r2SCAN with half a core hole run on non-crystalline Ga2O3, O atom (neighbours Ga at 1.84 Å (which has 5 O), Ga at 1.93 Å (5 O), Ga at 1.94 Å (5 O)), melt-quench model no. 5, without defects, 1 eV smearing, energy calibration from the experimental ZnO peak position (remark: not checked against measurements; a learned potential made the glass) finished: absolute height of the 1st of 3 peaks in the oxygen K-edge absorption spectrum = 1.05 Mb, absolute height of the 2nd of 3 peaks in the oxygen K-edge absorption spectrum = 0.93 Mb, O K-edge XANES intensity at the top of peak 3 of 3 (as a cross section) = 0.80 Mb
r2SCAN run on germanium in Fd-3m, substitutional Se on the Ge site at the 90° Shockley partial dislocation, Burgers vector 1/6⟨112⟩, line along ⟨110⟩, glide plane (111), core structure: glide set, with the double-period reconstruction, one defect per 16.1 Å of line (remark: this method missed its lab check in Si) finished: segregation energy to the dislocation with E_F at VBM + 0.02 eV, sign chosen so that positive means attraction = 0.90 eV, segregation energy to the dislocation with E_F at VBM + 0.24 eV, sign chosen so that positive means attraction = 1.20 eV
HSE06 ΔSCF on r2SCAN geometries run on monoclinic HfO2 in P21/c, C on O's site next to Sr on Hf's site, charge -2, on the O site with 3 Hf at 2.04 to 2.14 Å, atom: C with 1 O at 1.61 Å, 3 Hf at 2.08 to 2.39 Å and 1 Sr at 2.63 Å, part of the defect (remark: such values missed their lab check) finished: C 1s XPS chemical shift vs. interstitial C (q = +4) = -10.19 eV
r2SCAN on r2SCAN+rVV10 geometries run on bare anatase TiO2(101), intact adsorbed N2O, coverage 0.86 per nm² finished: vacuum level with the adsorbate relative to that of the adsorbate-free surface = -0.26 eV
rev-vdW-DF2 run on bare monoclinic ZrO2(-111) substrate, ordered monolayer of the thiol C11H22S (R-SH → RS* + H*, R = undec-10-enyl, H* on a surface anion), molecules packed at 2.25 per nm², 1 to a cell (remark: not checked against measurements) finished: energy change per molecule on reaction of the gas with the uncoated surface (negative if energy is released) = -2.29 eV, ΔE_rxn per unit area (vs uncoated surface + gas, negative if exothermic) = -5.2 eV/nm²
HSE06 run on Ga dangling bond back-bonded to three N atoms near the interface of Si3N4 on the polar faces of Al0.25Ga0.75N, 0.6 Å into the Al0.25Ga0.75N from interface 1, the metal face, (0001), of Al0.25Ga0.75N against Si3N4, total charge 0, reaction: Ga• + HF → Ga-F + H (remark: one path at one site in one model; a carrier stays in the bands, so the reacting atoms have another charge; not checked against measurements) finished: ΔE of reaction, isolated reactants to isolated products = -0.19 eV
RPBE on r2SCAN geometries run on V2AlC in P63/mmc, Ga on C's site (remark: not checked against measurements) finished: dissolution energy of Ga with bulk Ga and diamond as reference states = 5.29 eV
r2SCAN+rVV10//rev-vdW-DF2 run on solid Gd(C11H21Si2)3 (C11H21Si2 has SMILES C[Si](C)(C)c1cc[c-]([Si](C)(C)C)c1), hypothetical P21/c molecular crystal with 4 formula units in the primitive cell, packing taken from the Y analog (remark: the same calculation in rev-vdW-DF2 missed its lab check on differences between like compounds) finished: static sublimation energy without vibrational contributions = 177.9 kJ/mol, molar enthalpy of sublimation at T = 298 K, taken as the electronic sublimation energy minus 2RT = 172.9 kJ/mol
rev-vdW-DF2 run on α-cristobalite SiO2(101) surface with 4.9 single silanol groups per nm², band of the O-H stretch of hydrogen-bonded OH bonded to Si (the higher in wavenumber of 2 such; one mode per cell) at the reacting site after the step Sn-O-H* + HfCl4 → Sn-O-HfCl3* + HCl (earlier: SnCl4 binds at O-H and loses Cl as HCl, then H2O replaces the grafted group's Cl with OH, releasing HCl (three times)), simulation cell of 1.6 nm² (remark: not checked against measurements; the product may have lower forms) finished: out-of-plane IR intensity per cell = 88 km/mol
optB88-vdW on rev-vdW-DF2 geometries run on clean ruthenium (0001) surface, ordered monolayer of the phosphonic acid C7H9O3P (R-PO(OH)2 → RPO3H* + ½ H2, R = benzyl), molecules packed at 4.54 per nm², 2 to a cell (remark: this kind of calculation missed its lab check; such changes were mostly too negative; noisy by about 0.05 eV) finished: ΔWF upon coating = -2.41 eV
transition-state theory on rev-vdW-DF2//r2SCAN+rVV10 run on hydroxylated rutile SnO2(110), with 4.7 terminal OH and 4.7 bridging OH per nm², reaction O-H* + InEt3 → O-InEt2* + C2H6 (first ligand exchange), 1.29 nm² cell (remark: r2SCAN+rVV10 missed its lab check on barriers; a lower path may exist; charge probably enters the slab's conduction band, so it's sensitive to the k-mesh and method; other bonds change too; sensitive to the slab's thickness) finished: log10 of the rate constant in s⁻¹ from the adsorbed state at 100 °C = 8.4, log10 of the rate constant in s⁻¹ from the adsorbed state at 200 °C = 9.3, log10 of the rate constant in s⁻¹ from the adsorbed state at 300 °C = 9.9, log10 of the rate constant in s⁻¹ from the adsorbed state at 400 °C = 10.4
r2SCAN ΔSCF on r2SCAN+rVV10 geometries run on Si(100)-(2×1), with one Cl on each dimer atom, F atom (in F5Ta; bonded to Ta; F-Ta 1.87 Å; one of 3 alike) of reacted TaF5 (turned into ClF5Ta (with Cl from the slab, on Si)), coverage 0.85 per nm² (remark: not checked against measurements; other products may be lower) finished: F 1s BE shift from the 5-atom average of F bonded to Ta in gas-phase TaF5 = -2.39 eV, initial-state part of the F 1s BE shift, referenced to F bonded to Ta in gaseous TaF5, mean over 5 such atoms = -0.73 eV, final-state (screening) contribution to the F 1s binding-energy shift relative to F bonded to Ta in gaseous TaF5, averaged over 5 such atoms = -1.66 eV
HSE06 run on MgZnSe2 in P-4m2, Ag on the Mg site (Ag(Mg)), atomically ordered alloy (remark: a lower state may be missing) finished: 300 K emission peak width (FWHM) for capture of a CBM electron by the 0 charge state = 0.29 eV
r2SCAN+rVV10 run on a free-standing (100) film of 6 cation layers cut from polar orthorhombic (Pca21) Hf0.5Zr0.5O2, polar axis c, Hf and Zr in alternate planes, 1×2 cell, bare, doped with 1 La for Hf and 1 F for O per 51 Å² cell, dopants in the second cation layer at the face with the lower vacuum level before doping (remark: this method missed its lab check) finished: E_seg vs. slab center (negative favors segregation) = -0.459 eV per La
DD-PBE0 on HSE06 geometries run on rutile GeO2 in P42/mnm, Al on Ge's site next to N on O's site, charge +1, spin 1/2, about C1 symmetry, nucleus: Ge with 5 O at 1.84 to 1.92 Å and 1 N at 1.94 Å, 1.94 Å from the atom with the most spin (remark: this charge is never the stable one) finished: Voronoi atomic spin population ρ = -0.004 electrons
PBEsol run on iridium adatom on the (210) face of fcc iridium, larger simulation cell, 180 sites, ideal bulk termination (remark: not checked against measurements; this ideal face wouldn't be stable in equilibrium) finished: formation energy relative to the bulk = -0.23 eV
HSE06-D3(BJ)//r2SCAN+rVV10 run on bare amorphous InGaZnO4, etch step (*Br)(*O)2ZnBr → the surface without it + ZnBr2(g) (ZnBr2 leaving; once the site has reacted with 2 HBr), at the Zn that starts bonded to O at 1.92, O at 2.03, Br at 2.33 and Br at 2.63 Å, whose 1.92 Å bond breaks, whose 2.03 Å bond breaks, 1.16 nm² cell (remark: not checked against measurements; a higher saddle may lie on the way; it's only for a move to another site; one patch of a glass that a learned potential made; other bonds change too; the saddle covers only part of the step; the saddle may be that of another motion) finished: activation energy = 0.95 eV, reverse activation energy relative to the adsorbed products = 0.43 eV, overall reaction barrier, taken as the greatest climb from any state to a later one on the energy profile including desorption = 2.23 eV
DLPNO-CCSD(T)/CBS//B3LYP-D4 plus ωB97M-V/SMD solvation run on Ge-Si bond breaking by HF2⁻(aq) in SiGe modeled as a GeH2(SiH3)-SiH3 cluster, no added explicit water, 1 mol L⁻¹ etchant, direct reaction path bypassing any adduct (remark: this method missed its lab check; with so few waters the barrier may be far off; ωB97M-V's barriers for Ge and SiGe are far above those from measured etch rates) finished: ΔG‡(25 °C, largest rise from reactants or any earlier minimum) = 155.7 kJ/mol, log10 of the pseudo-first-order Eyring rate constant per bond in s⁻¹ at 25 °C and 1 mol/L etchant = -14.5
r2SCAN-D4//rev-vdW-DF2 run on solid Mo(C4H7)(C5H5)(CO)2 (C4H7 has SMILES C=C([CH2-])C), hypothetical P21/c molecular crystal with 4 formula units in the primitive cell, packing taken from the Cr analog (remark: the same calculation in rev-vdW-DF2 missed its lab check on differences between like compounds; melting and decomposition are ignored; this method overstates metal-organics' vapor pressures, on average over tenfold) finished: log10(p_vap/Pa) at 25 °C = 0.3, log10(p_vap/Pa) at 50 °C = 1.5, log10(p_vap/Pa) at 100 °C = 3.4, log10(p_vap/Pa) at 150 °C = 4.8, equilibrium sublimation temperature at p = 1 Torr = 338 K
HSE06//r2SCAN+rVV10 run on 4H-SiC(000-1) (top C atoms each bonded to one H) after replacing 3.1 H/nm² with Cl, reaction H(surface) + 1/2 Cl2(g) → Cl(surface) + 1/2 H2(g), cell area 0.98 nm² (remark: r2SCAN+rVV10 missed its lab check on metals; on the hexagonally stacked one of this polytype's two terraces) finished: coverage-averaged reaction energy, 0 → this coverage = 0.00 eV
HSE06 on r2SCAN geometries run on non-crystalline In-Ga oxide of metal composition In:Ga = 1:5, O atom (bonded to 2 In and 1 Ga; to 1 In and 2 Ga without the defect; 3.45 Å from the defect) at an O vacancy (charge +2; the missing O was bonded to 3 Ga; nearest metals Ga at 1.8 Å, Ga at 1.9 Å, Ga at 3.3 Å, Ga at 3.5 Å and Ga at 3.6 Å) (remark: such values missed their lab check; a learned potential made the glass; includes a lasting rearrangement of the glass) finished: ¹⁷O QCC (C_Q) = -3.57 MHz
r2SCAN run on zinc-blende ZnS in F-43m, Na on Zn's site next to a vacancy of Zn, in its lowest form at each charge (remark: not checked against measurements) finished: relaxation volume for q = -1, E_F at the VBM = 3.1 Å^3, charge-state -1 relaxation volume, Fermi level pinned to the conduction band edge = -6.3 Å^3, (dE_f/dε_∥)_min over orientations, (001) biaxial strain, tension positive, q = -1, E_F = E_VBM = -62 meV/%, max. slope of formation energy vs. (001) biaxial tensile strain across orientational variants of the defect, q = -1, E_F = VBM = 87 meV/%, strain derivative of the defect formation energy for uniaxial stress along [110] (tensile strain positive), charge state -1, E_F at the VBM, minimum over defect orientations = -41 meV/%, maximum strain derivative of the defect formation energy over orientations, uniaxial tension along [110], charge state -1, Fermi level at the VBM = 94 meV/%
PBEsol run on a single Fe adatom on Mg(0001) (remark: the same calculation in r2SCAN+rVV10 missed its lab check on barriers) finished: surface migration energy by the hopping mechanism, easiest direction = 0.061 eV
HSE06 on r2SCAN geometries run on GaAs (F-43m) with Ca on 3.12% of the Ga sites (6.9×10²⁰ cm⁻³), periodic array of neutral dopants, at the undoped r2SCAN lattice, no spin-orbit coupling (remark: not checked against measurements) finished: E_F depth below E_V (undoped host in the RBA, same hole density p) = 0.228 eV, Fermi-level DOS of the undoped crystal in the rigid-band approximation (RBA) at the same hole density p = 4.7e+21 per eV per cm³
HSE06 on r2SCAN geometries run on non-crystalline In–Ga–Zn oxide with [In]:[Ga]:[Zn] = 4:1:1, O atom (bonded to 4 In; 2.97 Å from the defect) at an O vacancy (charge +2; the missing O was bonded to 4 In; nearest metals In at 2.2 Å, In at 2.4 Å, In at 2.5 Å, In at 2.7 Å and In at 3.6 Å) (remark: such values missed their lab check; a learned potential made the glass) finished: ¹⁷O QCC (C_Q) = -4.21 MHz
r2SCAN on r2SCAN+rVV10 geometries run on bare, unpassivated (0001) surface of the α polymorph of Al2O3, C atom (bonded to 3 H and N) of intact adsorbed HNEtMe, adsorbate coverage of 0.73 per nm² finished: atoms-in-molecules (AIM) charge on C in the ground state = 0.24 e, C Bader charge (core-hole state, incl. hole charge) = -0.80 e, change in adsorbate Bader electron population from the ground state to the core-hole state (overestimates electron transfer) = 0.08
HSE06 on r2SCAN+rVV10 geometries run on Ga-substituted polar orthorhombic ZrO2 with Ga on 12.5% of cation sites and 3.12% of the O sites vacant to compensate it, ε_xx = ε_yy = 0% referred to the polar phase's (111) plane, this phase's own lowest-energy orientation, one SQS realization, Zr28Ga4O62 (remark: not checked against measurements; the polar phase is strongly distorted; the best-oriented polar phase is strongly distorted) finished: energy above the polar Pca2_1 film = -2.0 meV per formula unit
LAK on r2SCAN geometries run on non-crystalline In–Ga–Zn oxide with [In]:[Ga]:[Zn] = 2:1:3, O atom (bonded to 3 In and 1 Zn; 2.79 Å from the defect) at an O vacancy holding one H (charge +1; as H on metal; the missing O was bonded to 2 In and 2 Zn; nearest metals Zn at 2.0 Å, In at 2.3 Å, In at 2.3 Å, Zn at 3.0 Å and Zn at 3.1 Å) (remark: such values missed their lab check; a learned potential made the glass) finished: ¹⁷O QCC (C_Q) = 1.90 MHz
HSE06 on r2SCAN geometries run on amorphous Ga-Zn oxide (Ga:Zn = 2:1), O atom (bonded to 1 Ga and 2 Zn; 3.63 Å from the defect) at an O vacancy holding one H (charge +1; as H on metal; the missing O was bonded to 2 Ga and 2 Zn; nearest metals Ga at 1.7 Å, Ga at 2.2 Å, Zn at 2.5 Å, Zn at 2.5 Å and Zn at 2.9 Å) (remark: such values missed their lab check; a learned potential made the glass) finished: ¹⁷O QCC (C_Q) = 5.46 MHz
rev-vdW-DF2 run on CH4 adsorbed on Rh(100) (remark: this method missed its lab check) finished: E_ad (negative = bound) = -0.15 eV
r2SCAN run on non-crystalline In-Zn oxide of metal composition In:Zn = 5:1, In atom (bonded to 4 O; 3.70 Å from the defect) at interstitial H (charge -1; as H on metal; nearest metals In at 1.8 Å, In at 2.3 Å, In at 2.4 Å, In at 3.6 Å and In at 3.7 Å) (remark: such values missed their lab check, which had only other elements; a learned potential made the glass; usually not the lowest form at this charge; includes a lasting rearrangement of the glass) finished: ¹¹⁵In NMR quadrupolar coupling parameter C_Q = 239 MHz, quadrupolar asymmetry parameter η_Q = 0.16
a mean-field microkinetic model on optB88-vdW//rev-vdW-DF2 (worse than guessing on published processes) run on thermal atomic layer deposition of Al3Sc on the Al/Sc-terminated Al3Sc(111) surface using sequential Sc(N(CH3)2)3, Al(CH3)3 and H2 pulses, doses: 10 Pa for 2 s then 100 Pa for 10 s then 100 Pa for 10 s, with 5 s purges (remark: this model missed its lab check; growth from the precursor alone may be false; the model has no sink for the precursor's carbon, so any that stays limits growth; saturation is unsure, as dense layers rebuild the surface; no growth of Al3Sc, with solid ScN favoured; that may be false, as this functional puts deposition too far uphill; not yet steady) finished: net growth per cycle (GPC) of Al at 200 °C = -0.019 atoms/nm², net growth per cycle (GPC) of Sc at 200 °C = 0.00 atoms/nm²